Relaxed structures from a DFT study of C on O's site next to Zn on In's site in In2O3 (Ia-3)

They can include metastable forms and reference structures, such as a clean host or a free molecule. Learned potentials proposed many of the starting structures, and made any amorphous part.

A periodic cell (CIn63O95Zn, charge +3), relaxed in HSE06:
160
Lattice="-10.1395 0 10.1395 -10.1395 0 -10.1395 0 -10.1395 -10.1395" pbc="T T T"
O -8.939 -9.033 -16.705
O -11.71 -8.946 -16.332
In -10.156 -7.602 -15.57
In -7.574 -9.825 -15.215
O -13.675 -8.95 -14.129
O -11.259 -6.649 -14.056
O -9.04 -8.566 -13.84
O -6.289 -9.008 -13.629
In -7.535 -7.453 -12.852
In -12.77 -7.583 -12.761
In -4.72 -10.127 -12.663
In -10.527 -5.015 -12.739
O -11.342 -9.064 -11.767
O -8.905 -6.217 -11.779
O -14.084 -8.584 -11.352
O -6.208 -6.647 -11.384
O -11.803 -6.209 -11.434
O -3.957 -8.568 -11.337
O -11.26 -3.501 -11.337
Zn -10.304 -7.488 -11.242
In -12.691 -9.824 -10.212
In -7.59 -5.406 -10.211
In -12.671 -4.741 -10.159
In -2.534 -9.799 -10.137
In -15.178 -7.588 -9.804
In -5.091 -7.613 -9.827
In -10.145 -2.547 -9.798
C -10.03 -7.69 -9.353
O -6.763 -8.923 -9.117
O -16.715 -8.948 -9.009
O -13.586 -6.29 -9.009
O -3.562 -6.253 -9.048
O -8.612 -4.025 -9.005
O -14.082 -3.528 -8.958
O -11.701 -1.196 -9.031
O -1.127 -8.576 -8.93
O -9.242 -6.881 -8.755
O -10.898 -8.359 -8.704
O -13.884 -9.02 -8.596
O -3.931 -9.02 -8.593
O -16.379 -6.185 -8.576
O -6.366 -6.22 -8.612
O -11.336 -3.963 -8.575
O -8.937 -1.158 -8.561
In -17.719 -7.597 -7.586
In -2.56 -7.604 -7.622
In -14.852 -5.06 -7.611
In -4.751 -5.067 -7.634
In -7.586 -2.556 -7.617
In -12.676 -2.54 -7.621
In -10.477 -0.011 -7.6
In -12.724 -7.588 -7.496
In -7.528 -7.626 -7.485
In -9.857 -4.993 -7.484
O -1.213 -6.177 -6.674
O -6.275 -3.977 -6.652
O -8.904 -9.04 -6.575
O -11.345 -6.187 -6.583
O -16.396 -3.967 -6.635
O -14.008 -1.134 -6.65
O -16.297 -8.591 -6.26
O -6.139 -8.619 -6.272
O -3.986 -6.631 -6.303
O -11.254 -1.578 -6.283
O -11.692 -8.967 -6.183
O -14.109 -6.612 -6.244
O -18.722 -6.279 -6.161
O -8.575 -6.249 -6.193
O -13.635 -3.878 -6.183
O -3.524 -3.863 -6.212
O -9.005 -3.484 -6.245
O -6.62 -1.21 -6.191
In -10.13 -7.609 -5.369
In -15.203 -2.548 -5.414
In -5.064 -2.538 -5.421
In -2.549 -5.397 -5.121
In -17.752 -4.702 -5.093
In -7.597 -4.716 -5.051
In -12.705 -0.346 -5.112
In -7.587 -9.832 -5.02
In -12.68 -5.4 -5.032
In -15.167 -7.621 -4.735
In -5.087 -7.585 -4.74
In -10.166 -2.56 -4.746
O -6.658 -6.266 -3.956
O -16.696 -6.214 -4.048
O -1.593 -3.86 -3.984
O -8.597 -1.193 -3.971
O -13.641 -8.938 -3.945
O -11.696 -3.888 -3.936
O -16.333 -3.491 -3.875
O -6.191 -3.487 -3.882
O -14.108 -1.569 -3.884
O -3.976 -1.554 -3.87
O -9.021 -8.586 -3.846
O -11.241 -6.631 -3.847
O -3.908 -6.152 -3.569
O -11.394 -1.156 -3.566
O -6.267 -9.013 -3.505
O -13.999 -6.189 -3.486
O -19.081 -3.966 -3.501
O -8.944 -3.915 -3.478
In -9.914 -0.071 -2.664
In -15.511 -5.027 -2.567
In -12.695 -2.557 -2.553
In -7.591 -2.499 -2.552
In -14.884 -0.015 -2.561
In -12.655 -7.593 -2.51
In -7.605 -7.605 -2.513
In -10.462 -5.063 -2.507
In -5.428 -5.056 -2.545
In -17.744 -2.527 -2.532
In -2.55 -2.526 -2.535
O -13.997 -3.954 -1.559
O -3.885 -3.956 -1.579
O -16.4 -1.116 -1.562
O -11.332 -9.014 -1.545
O -8.932 -6.184 -1.545
O -6.285 -1.083 -1.548
O -6.162 -6.616 -1.195
O -11.214 -3.437 -1.196
O -19.153 -1.579 -1.176
O -9.029 -1.279 -1.156
O -8.567 -8.948 -1.084
O -11.688 -6.236 -1.086
O -16.76 -3.878 -1.129
O -6.66 -3.833 -1.12
O -13.639 -1.212 -1.133
O -3.52 -1.191 -1.111
In -5.044 -2.557 -0.353
In -10.131 -7.602 -0.319
In -15.208 -2.529 -0.348
In -7.595 -5.406 0.003
In -12.665 -4.711 0.01
In -17.734 -0.342 0.011
In -7.528 -0.465 0.105
In -10.144 -2.487 0.353
O -8.582 -3.856 1.093
O -9.004 -6.637 1.219
O -14.091 -3.486 1.185
O -16.322 -1.575 1.194
O -6.134 -1.601 1.23
O -11.647 -1.042 1.15
O -11.337 -3.891 1.561
O -8.918 -1.152 1.618
In -9.808 -5.066 2.521
In -12.692 -2.513 2.528
In -15.521 -0.003 2.522
In -7.59 -2.581 2.563
In -5.392 -0.03 2.55
In -10.409 -0.098 2.695
O -14.003 -1.096 3.5
O -9.039 -3.513 3.874
O -11.274 -1.605 3.907
O -6.631 -1.206 3.961
In -12.685 -0.349 5.098
In -10.141 -2.542 5.434
O -8.587 -1.209 6.201
O -11.339 -1.114 6.651
In -9.802 -0.002 7.633

A periodic cell (CIn63O95Zn, charge +3), relaxed in DD-r2SCAN (23.2% exact exchange):
160
Lattice="-10.079 0 10.079 -10.079 0 -10.079 0 -10.079 -10.079" pbc="T T T"
O -8.885 -8.983 -16.605
O -11.641 -8.892 -16.231
In -10.096 -7.559 -15.473
In -7.529 -9.77 -15.126
O -13.593 -8.895 -14.047
O -11.189 -6.611 -13.964
O -8.992 -8.513 -13.753
O -6.254 -8.96 -13.55
In -7.487 -7.413 -12.774
In -12.695 -7.538 -12.679
In -10.463 -4.988 -12.659
In -4.693 -10.069 -12.59
O -11.281 -9.017 -11.701
O -8.851 -6.18 -11.709
O -14.006 -8.534 -11.286
O -3.937 -8.518 -11.274
O -6.168 -6.608 -11.319
O -11.721 -6.186 -11.349
O -11.191 -3.482 -11.272
Zn -10.227 -7.463 -11.196
In -12.614 -9.763 -10.149
In -2.521 -9.742 -10.078
In -7.55 -5.375 -10.149
In -12.596 -4.717 -10.099
In -5.06 -7.567 -9.771
In -15.092 -7.545 -9.746
In -10.085 -2.533 -9.741
C -9.958 -7.663 -9.309
O -6.727 -8.862 -9.07
O -16.62 -8.893 -8.96
O -13.509 -6.257 -8.959
O -3.539 -6.219 -8.998
O -8.563 -3.995 -8.955
O -11.633 -1.192 -8.982
O -1.119 -8.525 -8.876
O -14.004 -3.508 -8.904
O -10.848 -8.306 -8.665
O -9.199 -6.83 -8.709
O -6.329 -6.177 -8.562
O -13.804 -8.972 -8.545
O -3.907 -8.969 -8.543
O -16.286 -6.147 -8.525
O -11.274 -3.944 -8.526
O -8.883 -1.148 -8.511
In -2.545 -7.56 -7.576
In -14.766 -5.032 -7.567
In -4.724 -5.038 -7.59
In -12.603 -2.526 -7.579
In -7.542 -2.542 -7.573
In -10.415 -0.011 -7.557
In -17.616 -7.554 -7.542
In -12.647 -7.545 -7.458
In -7.485 -7.576 -7.446
In -9.801 -4.967 -7.446
O -1.209 -6.14 -6.631
O -6.24 -3.957 -6.613
O -16.301 -3.946 -6.599
O -13.927 -1.125 -6.614
O -8.852 -8.984 -6.547
O -11.281 -6.15 -6.548
O -3.967 -6.594 -6.268
O -11.187 -1.57 -6.251
O -6.103 -8.567 -6.238
O -16.199 -8.542 -6.226
O -14.028 -6.574 -6.212
O -8.525 -6.214 -6.159
O -3.502 -3.841 -6.174
O -8.955 -3.464 -6.212
O -6.582 -1.207 -6.154
O -11.622 -8.914 -6.149
O -18.611 -6.245 -6.121
O -13.554 -3.853 -6.145
In -15.115 -2.534 -5.384
In -5.035 -2.525 -5.39
In -10.071 -7.564 -5.341
In -2.535 -5.367 -5.089
In -17.647 -4.676 -5.064
In -12.633 -0.345 -5.083
In -7.544 -9.772 -4.994
In -12.606 -5.37 -5.005
In -7.554 -4.688 -5.023
In -15.077 -7.577 -4.709
In -5.058 -7.541 -4.713
In -10.108 -2.547 -4.722
O -16.597 -6.181 -4.028
O -1.584 -3.839 -3.961
O -8.548 -1.189 -3.953
O -13.559 -8.886 -3.927
O -6.62 -6.231 -3.937
O -11.629 -3.865 -3.918
O -16.234 -3.471 -3.852
O -6.154 -3.466 -3.857
O -14.03 -1.561 -3.86
O -8.97 -8.536 -3.826
O -11.172 -6.595 -3.825
O -3.956 -1.548 -3.846
O -6.232 -8.962 -3.485
O -13.914 -6.153 -3.465
O -3.883 -6.113 -3.546
O -18.965 -3.948 -3.48
O -8.891 -3.895 -3.459
O -11.332 -1.15 -3.548
In -9.859 -0.076 -2.652
In -15.419 -4.999 -2.553
In -12.58 -7.551 -2.497
In -7.561 -7.561 -2.501
In -10.401 -5.034 -2.494
In -5.397 -5.026 -2.532
In -17.639 -2.513 -2.519
In -12.623 -2.544 -2.54
In -7.55 -2.486 -2.537
In -2.536 -2.514 -2.521
In -14.796 -0.016 -2.545
O -13.914 -3.936 -1.551
O -3.86 -3.939 -1.57
O -16.305 -1.107 -1.554
O -11.268 -8.965 -1.538
O -8.878 -6.146 -1.538
O -6.252 -1.074 -1.542
O -6.124 -6.578 -1.192
O -11.146 -3.418 -1.194
O -19.042 -1.571 -1.173
O -8.98 -1.279 -1.154
O -8.517 -8.893 -1.078
O -11.62 -6.204 -1.079
O -16.663 -3.855 -1.12
O -6.623 -3.809 -1.112
O -13.557 -1.207 -1.124
O -3.5 -1.188 -1.103
In -5.017 -2.543 -0.351
In -10.072 -7.558 -0.318
In -15.118 -2.515 -0.347
In -7.551 -5.375 0.003
In -12.589 -4.685 0.009
In -17.63 -0.34 0.01
In -7.488 -0.457 0.099
In -10.083 -2.475 0.348
O -8.531 -3.831 1.082
O -11.579 -1.042 1.14
O -8.955 -6.599 1.213
O -14.01 -3.466 1.179
O -16.222 -1.567 1.188
O -6.099 -1.589 1.221
O -11.271 -3.874 1.55
O -8.865 -1.14 1.604
In -9.752 -5.037 2.506
In -7.546 -2.565 2.544
In -12.617 -2.499 2.511
In -15.429 -0.004 2.504
In -5.363 -0.029 2.532
In -10.35 -0.097 2.673
O -13.918 -1.089 3.478
O -8.988 -3.492 3.847
O -11.205 -1.599 3.88
O -6.596 -1.201 3.936
In -12.609 -0.35 5.065
In -10.082 -2.53 5.4
O -8.537 -1.205 6.157
O -11.275 -1.107 6.61
In -9.745 -0.004 7.585

A periodic cell (CIn63O95Zn, charge +3), relaxed in r2SCAN:
160
Lattice="-10.1569 0 10.1569 -10.1569 0 -10.1569 0 -10.1569 -10.1569" pbc="T T T"
O -8.955 -9.051 -16.742
O -11.733 -8.962 -16.36
In -10.174 -7.617 -15.598
In -7.589 -9.843 -15.245
O -13.696 -8.965 -14.154
O -11.278 -6.661 -14.077
O -9.058 -8.58 -13.879
O -6.3 -9.029 -13.652
In -7.55 -7.477 -12.868
In -12.786 -7.597 -12.779
In -10.542 -5.03 -12.758
In -4.729 -10.148 -12.686
O -11.363 -9.079 -11.796
O -8.925 -6.232 -11.802
O -14.108 -8.597 -11.371
O -3.966 -8.583 -11.359
O -6.22 -6.662 -11.402
O -11.801 -6.242 -11.431
O -11.279 -3.512 -11.358
Zn -10.298 -7.527 -11.268
In -12.709 -9.836 -10.228
In -2.54 -9.818 -10.156
In -7.61 -5.42 -10.228
In -12.691 -4.755 -10.177
In -15.207 -7.603 -9.821
In -5.099 -7.626 -9.844
In -10.163 -2.554 -9.817
C -10.031 -7.725 -9.384
O -6.774 -8.932 -9.129
O -3.565 -6.266 -9.066
O -11.724 -1.201 -9.051
O -16.749 -8.963 -9.029
O -13.61 -6.303 -9.026
O -8.628 -4.03 -9.023
O -14.11 -3.534 -8.975
O -1.13 -8.59 -8.947
O -9.267 -6.881 -8.784
O -10.935 -8.367 -8.741
O -13.914 -9.039 -8.609
O -3.937 -9.037 -8.607
O -16.41 -6.196 -8.59
O -6.376 -6.226 -8.625
O -11.36 -3.973 -8.59
O -8.953 -1.16 -8.577
In -17.752 -7.613 -7.602
In -2.565 -7.619 -7.635
In -14.88 -5.07 -7.626
In -4.76 -5.076 -7.648
In -7.6 -2.563 -7.633
In -12.701 -2.545 -7.637
In -10.496 -0.012 -7.616
In -12.747 -7.603 -7.513
In -7.541 -7.633 -7.5
In -9.878 -5.005 -7.501
O -1.217 -6.188 -6.687
O -16.426 -3.976 -6.65
O -6.287 -3.986 -6.663
O -14.037 -1.135 -6.666
O -8.923 -9.049 -6.599
O -11.368 -6.2 -6.598
O -16.326 -8.606 -6.272
O -6.151 -8.633 -6.281
O -14.138 -6.624 -6.257
O -3.995 -6.645 -6.314
O -9.022 -3.489 -6.259
O -11.276 -1.583 -6.298
O -11.713 -8.985 -6.199
O -18.754 -6.291 -6.173
O -8.591 -6.26 -6.207
O -13.658 -3.884 -6.195
O -3.528 -3.871 -6.223
O -6.635 -1.215 -6.205
In -10.149 -7.622 -5.381
In -15.233 -2.552 -5.427
In -5.075 -2.544 -5.431
In -2.554 -5.408 -5.129
In -17.784 -4.713 -5.103
In -7.613 -4.723 -5.06
In -12.73 -0.348 -5.122
In -7.602 -9.847 -5.032
In -12.705 -5.411 -5.042
In -10.187 -2.566 -4.757
In -15.196 -7.636 -4.743
In -5.095 -7.599 -4.747
O -16.73 -6.229 -4.054
O -13.663 -8.955 -3.955
O -6.671 -6.278 -3.965
O -1.597 -3.87 -3.99
O -8.613 -1.197 -3.983
O -9.037 -8.601 -3.857
O -11.262 -6.646 -3.855
O -11.721 -3.896 -3.946
O -16.362 -3.497 -3.884
O -6.203 -3.49 -3.887
O -14.136 -1.574 -3.892
O -3.985 -1.562 -3.876
O -3.912 -6.161 -3.57
O -11.417 -1.159 -3.573
O -6.278 -9.029 -3.508
O -14.026 -6.203 -3.49
O -19.113 -3.976 -3.506
O -8.962 -3.924 -3.485
In -9.93 -0.072 -2.673
In -5.439 -5.065 -2.551
In -15.542 -5.039 -2.573
In -12.72 -2.563 -2.559
In -7.61 -2.504 -2.554
In -14.908 -0.015 -2.565
In -12.679 -7.609 -2.516
In -7.619 -7.62 -2.519
In -10.483 -5.073 -2.513
In -17.775 -2.533 -2.538
In -2.555 -2.535 -2.54
O -11.354 -9.033 -1.552
O -8.949 -6.195 -1.552
O -14.024 -3.964 -1.564
O -3.889 -3.97 -1.581
O -16.43 -1.117 -1.568
O -6.299 -1.082 -1.553
O -6.173 -6.631 -1.2
O -11.236 -3.445 -1.202
O -19.189 -1.585 -1.182
O -9.05 -1.296 -1.165
O -8.582 -8.963 -1.088
O -11.711 -6.251 -1.089
O -16.794 -3.886 -1.13
O -6.674 -3.841 -1.122
O -13.66 -1.214 -1.134
O -3.526 -1.197 -1.113
In -5.057 -2.562 -0.354
In -15.235 -2.535 -0.352
In -10.15 -7.616 -0.321
In -7.609 -5.417 0.002
In -12.687 -4.72 0.009
In -17.766 -0.344 0.01
In -7.55 -0.453 0.097
In -10.162 -2.493 0.35
O -8.597 -3.862 1.091
O -9.022 -6.65 1.219
O -14.117 -3.492 1.186
O -16.349 -1.581 1.195
O -6.151 -1.603 1.227
O -11.67 -1.047 1.151
O -11.358 -3.9 1.564
O -8.936 -1.148 1.616
In -9.826 -5.075 2.524
In -12.716 -2.517 2.53
In -15.55 -0.005 2.524
In -5.407 -0.029 2.55
In -7.604 -2.584 2.562
In -10.431 -0.098 2.695
O -14.028 -1.098 3.505
O -9.057 -3.516 3.878
O -11.295 -1.612 3.912
O -6.649 -1.209 3.964
In -12.707 -0.353 5.105
In -10.16 -2.549 5.442
O -8.602 -1.212 6.207
O -11.361 -1.118 6.663
In -9.82 -0.004 7.644
